DFT results

1. Ru3Al2Si (ruthenium aluminum silicide) in Cmmm, #65, ε_biax = +4.5% in the (100) plane: SCAN+rVV10 V/N 13.4 Å^3/atom
2. ScRh2NiB (scandium rhodium nickel boride) in P4/mmm, #123: DFT-PBEsol V/N 12.8 Å^3/atom
3. In4HgS3 (indium mercury sulfide) in P2/c, #13: DFT (r2SCAN) density of states N(E) averaged over approximately E_F ± 0.4 eV 0.271 states/eV per atom
4. intermetallic MoPt3 in P63/mmc, #194: DFT (r2SCAN) V/N 15.3 Å^3/atom
5. HgZn5S4Te2 in R3: Stillinger-Weber (force field) isotropic shear modulus μ (Hill approximation) 32.87 GPa, Young's modulus E in the Hill approximation 87.40 GPa, single-crystal elastic constant C11 141.5 GPa, single-crystal elastic constant C12 72.39 GPa, single-crystal elastic constant C13 55.16 GPa, single-crystal elastic constant C33 125.5 GPa
6. ordered NaSe0.5S0.5 in P63mc, #186, ε_biax = -1.6% in the (10-10) plane: hybrid DFT (HSE06) V/N 23.3 Å^3/atom
7. Mg3OSe2 in Immm, #71: DFT (r2SCAN) harmonic mean of the directional hole effective masses 0.549 mₑ, median of the optical transition energies 7.021 eV
8. Cr3PtN (chromium platinum nitride) in P-4m2, #115: PBEsol+DMFT calculated bandgap energy 0.00 eV
9. Ge2SeTe in Pmn21: DFT-PBEsol harmonic mean of the directional hole effective masses 0.231 mₑ
10. α-Bi2SeO5 in Aem2, #39: r2SCAN+rVV10 (remark: doubtful) average electron effective mass 0.74 mₑ
11. intermetallic TiCoPtAl in F-43m, #216: SCAN V/N 13.7 Å^3/atom
12. ordered Pd2AgZn0.5Cd0.5 in P4/mmm, #123: DFT-PBEsol V/N 15.4 Å^3/atom
13. intermetallic Hf5AgIn4 in P4/mmm, #123: r2SCAN+rVV10 density of states N(E) averaged over approximately E_F ± 0.2 eV 0.558 states/eV per atom
14. Ca2VO4 in I4/mmm: hybrid DFT (HSE06) (remark: doubtful) calculated bandgap energy 1.91 eV
15. In6WO12 in R-3, +3.6% uniaxial strain along [0001], other dimensions held: TPSS average electron effective mass 0.22 mₑ
16. intermetallic Co3Al2 in P4/mmm, #123: DFT-PBEsol V/N 11.1 Å^3/atom